Computed values

When interstitial H near the interface of Al2O3 on As-terminated In0.5Ga0.5As(001) (In₀.₅Ga₀.₅As side, 1.6 Å from interface 2, where Al₂O₃ meets the lower As-terminated (001) surface of In₀.₅Ga₀.₅As, binds to 1 As in charge state +1 and to 1 As in charge state -1) is calculated with r2SCAN (remark: one site in one model; its depth differs with its charge; the same calculation in HSE06 missed its lab check), the U_eff = E(q+1) + E(q−1) − 2E(q) at q = 0 is -0.13 eV. When a single N-for-O substitution in an amorphous oxide with cation composition In:Ga:Zn = 2:3:1 (O site with Ga–O = 1.83 Å and In–O = 2.01, 2.33 Å before defect formation) is calculated with HSE06 (relaxed in HSE06) (remark: a learned potential made the glass; not checked against measurements, and a related check on crystals missed; one site in one model), the correlation energy U is 0.26 eV. We ran HSE06 on O_i in amorphous InGaZnO₄ (peroxide site, bond lengths at q = 0: O(1)–Ga 1.88 Å, O(1)–Zn 2.07 Å, O(2)–Zn 2.00 and 2.22 Å) (remark: a learned potential made the glass; not checked against measurements, and a related check on crystals missed; a single hole may be bound too weakly; one site in one model; includes a lasting rearrangement of the glass) and found that its correlation energy U is -0.89 eV. We ran r2SCAN on an O vacancy near the interface of SiO₂ on a Si₀.₇₅Ge₀.₂₅(110) layer strained to the Si lattice (at a depth of 0.6 Å in amorphous SiO₂ from interface 2, 2-fold coordinated by Si) (remark: one site in one model; not converged with the cell's size; the same calculation in HSE06 missed its lab check) and found that its U_eff = E(q+1) + E(q−1) − 2E(q) at q = +1 is -2.63 eV. We ran TASK on interstitial-type O defect near the boundary of non-crystalline HfO₂ on non-crystalline SiO₂ (2.2 Å into the amorphous SiO2 from interface 2, bonded to 1 O + 1 Si at charge 0, bonded to 1 Hf + 1 Si at charge -2) (remark: one site in one model; includes a wider rearrangement of the stack; the defect moves or rebonds away from this site; not converged with the cell's size; the same calculation in HSE06 missed its lab check) and found that its U_eff = E(q+1) + E(q−1) − 2E(q) at q = -1 is 0.16 eV. When the N_O defect in a-Ga-Zn-O (Ga/Zn = 1/5) (mean over 5 sites with 4 Zn around the replaced O) is calculated with HSE06 (remark: a learned potential made the glass; not checked against measurements, and a related check on crystals missed; a single hole may be bound too weakly), the correlation energy U is 0.25 eV. We ran DD-PBE0 on N on O's site in amorphous In-Ga oxide (In:Ga = 1:2) (at an O site originally bonded to Ga at 1.89 Å, Ga at 2.10 Å, In at 2.21 Å, In at 2.24 Å) (remark: a learned potential made the glass; not checked against measurements, and a related check on crystals missed; a single hole may be bound too weakly; one site in one model) and found that its correlation energy U is -0.46 eV. We ran HSE06 on interstitial molecular O₂ in amorphous In-Ga-Zn-O with In:Ga:Zn of 1:2:1 (site next to a void, relaxing at q = 0 to triplet O₂ with no O–metal bonds) (remark: a learned potential made the glass; not checked against measurements, and a related check on crystals missed; one site in one model; includes a lasting rearrangement of the glass) and found that its correlation energy U is -0.20 eV.